When NbBO4 (I41/a) is calculated with HSE06, the theoretical min. direct gap is 4.11 eV.

We ran r2SCAN on NbCoGe (Pnma, No. 62) (remark: the magnetic order is undecided) and found that its net magnetic moment μ is 0.00 Bohr magnetons per atom.

We ran HSE06+D3 on H2O (C2221) and found that its theoretical band gap E$_{g}$ is 6.89 eV. As measured, H2O (ice, P63/mmc) has an optical gap of 7.4 eV (ultraviolet absorption edge).

When W$_{6}$Mo$_{4}$Tc$_{3}$Al (P4/mmm, No. 123) is calculated with PBEsol, from the Fermi surface, the ⟨ħω_p⟩ is 4.03 eV.

We ran r2SCAN+U on Rh$_{2}$WO$_{6}$ (P4$_{2}$/mnm, No. 136) and found that its crystallographic density D$_{x}$ is 8.30 g/cm³ and its decomposition energy (negative if stable) is -3 meV atom⁻¹.

We ran r2SCAN on CrVON (Pmm2, No. 25) and found that its cell volume per atom is 9.3 Å³/atom.

When barium nickelate (P6$_{3}$cm, No. 185) is calculated with r2SCAN, the crystallographic density D$_{x}$ is 6.12 g/cm³, the decomposition energy (negative if stable) is -106 meV atom⁻¹ and the atomization energy per atom is 5.00 eV atom⁻¹.

When SiSF$_{8}$ (Cmm2, No. 35) is calculated with HSE06+D3, the theoretical min. direct gap is 7.03 eV, the crystallographic density D$_{x}$ is 2.14 g/cm³ and the decomposition energy (negative if stable) is 40 meV atom⁻¹.

When the (201) surface plane of YSiBrF$_{4}$ (P2$_{1}$/m, No. 11) is calculated with r2SCAN, the surface energy γ is 0.40 J/m2.

When YBe$_{2}$(BO$_{3}$)$_{2}$(OH) (C2, No. 5) is calculated with r2SCAN, static, by perturbation theory, the largest zero-frequency second-harmonic coefficient d for co-polarized fields is 2.27 pm/V and the static powder d$_{eff}$ is 1.45 pm/V.

When the (110) surface plane of NiGe$_{4}$As$_{2}$ (Pnma, No. 62) (non-spin-polarized) is calculated with r2SCAN, the surface energy γ is 0.56 J/m2.

We ran r2SCAN on the (01$\bar{1}$2) surface plane of Tc$_{3}$N$_{2}$ (R$\bar{3}$m, No. 166) and found that its surface energy γ is 2.19 J/m2.

When Hf$_{2}$Ti$_{3}$GeO$_{12}$ (Pc, No. 7) is calculated with r2SCAN, the net magnetic moment μ is 0.00 Bohr magnetons per atom.

When Na$_{2}$ScInS$_{4}$ (R$\bar{3}$m, No. 166) is calculated with r2SCAN, the K$_{0}$ is 55 GPa.

When Zn$_{4}$In$_{2}$O$_{7}$ (P6$_{3}$/mmc, No. 194) is calculated with HSE06 with spin-orbit coupling where it matters, at 300 K, the electron density-of-states effective mass (HSE06) is 0.27 mₑ.

When ordered Ga$_{0.5}$Al$_{0.5}$Cl$_{2}$ (Pnna, No. 52) is calculated with r2SCAN, the crystallographic density D$_{x}$ is 2.38 g/cm³, the decomposition energy (negative if stable) is 14 meV atom⁻¹ and the atomization energy per atom is 3.41 eV atom⁻¹.

When tin monoxide (P2$_{1}$3, No. 198) is calculated with r2SCAN, the theoretical min. direct gap is 2.51 eV. Measurements on SnO (P4/nmm) find a smallest direct gap of 2.27 eV.

When Tl$_{2}$Ca$_{2}$O$_{5}$ (Cmc2$_{1}$, No. 36) is calculated with r2SCAN, the cell volume per atom is 14.1 Å³/atom.

We ran r2SCAN on ordered Na$_{0.5}$Li$_{0.5}$C$_{6}$ (P$\bar{6}$m2, No. 187) and found that its formation enthalpy is -0.01 eV atom⁻¹.

When full-Heusler Fe2TaAl (Fm-3m) is calculated with r2SCAN, the cell volume per atom is 12.6 Å³/atom.

When Ta$_{2}$S (P6$_{3}$/mmc, No. 194) is calculated with optB86b-vdW, the formation enthalpy is -0.61 eV atom⁻¹.

We ran r2SCAN on Ir$_{6}$Sn$_{5}$Bi (P$\bar{6}$2m, No. 189) and found that its net magnetic moment μ is 0.00 Bohr magnetons per atom.

When Au$_{2}$Be$_{3}$ (Cmcm, No. 63) is calculated with r2SCAN, the shear modulus is 38 GPa and the modulus of elasticity in tension is 105 GPa.

When the (01$\bar{1}$8) surface plane of VCr$_{3}$Si (R3m, No. 160) is calculated with r2SCAN (remark: may be polar), the surface energy γ is 2.76 J/m2.